compound, symmetry, case, theory, volume [Å³ per atom]
InGaAl2N4, R3m, -3.6% biaxial strain in the (0001) plane, PET-OMAD-S (machine-learned potential), 11
tetragonal ScAgSe2 (scandium silver selenide), "P-421m, no. 113", -, DFT-LDA, 20
tetragonal NSi2Y4, "I4/mmm, no. 139", -, PET-OMAD-S (machine-learned potential), 22
Ge4Sn2SeTe5, P3m1, -, MACE-MPA-0 (machine-learned potential), 29
trigonal ScPd2Mg2 intermetallic, "P-3m1, no. 164", -, revTPSS, 19
cubic ZnNi2Sb (zinc nickel antimonide), "Fm-3m, no. 225", -, OFR2, 14
L12 GeNi3, -, -, r²SCAN-L, 11
tetragonal I6InSeTl, "I-4, no. 82", -, DFT (PBEsol), 36
Pt4BP, P4/mmm, -, r2SCAN meta-GGA, 14
cubic Ba2AlNbO6 (barium aluminum niobium oxide), "Fm-3m, no. 225", +2.4% uniaxial strain along [111], DFT (PBEsol), 13
tetragonal Na2PSe4Tl, "I-42m, no. 121", at 6 GPa, r2SCAN meta-GGA, 24
trigonal C3Si2Ta, "P3m1, no. 156", -, TM, 12
trigonal Mo3IrRhAl3 intermetallic, "P3m1, no. 156", -, r²SCAN+rVV10, 16
tetragonal HfMo3N4 (hafnium molybdenum nitride), "I4/mmm, no. 139", -, BEEF-vdW, 11
monoclinic GeSi2Sn3, "Cm, no. 8", -, DFT-LDA, 26
orthorhombic CoNiB2 (cobalt nickel boride), "Pmn21, no. 31", -, HSE06 hybrid DFT, 8